Calculated properties

amorphous InGaZnO4 (a-InGaZnO4), O atom (neighbours Ga at 1.89 Å (which has 4 O), Zn at 2.00 Å (4 O), Zn at 2.12 Å (4 O), Zn at 2.13 Å (4 O); 2.41 Å from the defect) at an O vacancy (charge 0; the missing O was bonded to 1 In and 3 Zn; nearest metals In at 1.5 Å, Zn at 2.0 Å, Zn at 2.1 Å, Zn at 2.2 Å and Ga at 3.9 Å), smeared by 1 eV, energy axis anchored to the peak position measured for ZnO | r2SCAN with a full core hole (remark: such values missed their lab check; a learned potential made the glass) | O K-edge XANES onset energy at σ = 0.25 Mb: 532.27 eV | O K-edge XAS centroid (528–548 eV): 538.39 eV | O K-edge XAS peak position (1st of 2 peaks): 534.8 eV | O K-edge absorption peak energy (2nd of 2 peaks): 545.0 eV
aluminum–tin neutral-atom pair in isolation, CM-frame energies, classical scattering off the repulsive wall of the lowest electronic state found | scalar-relativistic MP2 (remark: not checked against measurements) | momentum-transfer cross section at 100 eV: 3.82 Å² | momentum-transfer cross section at 300 eV: 2.32 Å² | momentum-transfer cross section at 1000 eV: 1.18 Å²
amorphous SiO2 surface bearing 4.1 OH groups per nm², reaction O-H* + Mo(NtBu)2(NMe2)2 → O-Mo(NtBu)2(NMe2)* + HNMe2 (Mo(NtBu)2(NMe2)2 = bis(tert-butylimido)bis(dimethylamido)molybdenum) at a full inhibitor layer of acetic acid (bound by AcOH + OH* → C2H3O2* + H2O; 3.4 per nm²), less one molecule per cell,, 1.45 nm² periodic slab model | HSE06-D3(BJ)//r2SCAN+rVV10 (remark: not checked against measurements; one patch of a glass that a learned potential made; the separated products may be too high; the slab has a lower form) | overall energy change of reaction from isolated reactants to isolated products: -1.02 eV
the gas-phase dissociative electron attachment e⁻ + InH(OH)2 → InH(OH) + OH⁻ | r2SCAN-D4//ωB97X-D3(BJ) (remark: not checked against measurements) | Eth (thermochemical, 0 K): 1.97 eV